DFT results

When CHC(C)OH* → CHC(C)O* + H* on Cu(111) is calculated with RPBE//rev-vdW-DF2 (remark: not checked against measurements), the reaction energy for separately adsorbed reactants and products is 0.68 eV.
When the reaction C2H5* → H* + C2H4(g) (β-hydride elimination; the group's β H atom goes to a surface As atom that is bonded to its site) at two bonded surface atoms (Al-C2H5 and bare As) on otherwise clean (110)-oriented AlAs surface (1.36 nm² surface cell) is calculated with rev-vdW-DF2//r2SCAN+rVV10 (remark: not checked against measurements), the E_rxn to fully separated products is 1.65 eV, the reaction energy ΔE before by-product desorption, products adsorbed is 1.02 eV and the desorption energy of the gaseous product is 0.63 eV.
We ran RPBE//rev-vdW-DF2 on the reaction NiO(EtCp)* → NiO* + (EtCp)* on Ni(111) (remark: this method puts whole depositions too far uphill) and found that its reaction energy for separately adsorbed reactants and products is 0.82 eV.
We ran RPBE//rev-vdW-DF2 on cleavage of hydrogen from surface-bound CH2NH2, with CH2NH and H both staying adsorbed, on Al3Ti(110) terminated by aluminum (remark: not checked against measurements) and found that its reaction energy for separately adsorbed reactants and products is 0.51 eV.